formula & space group & functional & volume [Å³ per atom] \\
\hline
La2ScAlO & P4/mmm & r2SCAN meta-GGA & 22.9 \\
Ru$_{12}$La$_2$P$_7$ & P$\bar{6}$ & r2SCAN meta-GGA & 14.6 \\
In$_3$V$_4$Ta$_2$C$_3$ & C2/c & r2SCAN meta-GGA & 14.1 \\
AlMnAg$_2$Se$_4$ & I$\bar{4}$ & r²SCAN+rVV10 & 24.5 \\
AlMn$_5$Ta$_2$B$_2$ & P4/mbm & r2SCAN meta-GGA & 11.6 \\
AlNb$_4$GeC$_2$ & P$\bar{6}$m2 & r2SCAN meta-GGA & 14.5 \\
C8H4F3N & P21/c & r²SCAN+rVV10 & 10.6 \\
RbScVCl6 & P-31c & r²SCAN+U+rVV10 & 28.9 \\